compound  symmetry  functional  net moment [μB per atom]
brannerite-type CuV2O6  C2/m  MVS  0.1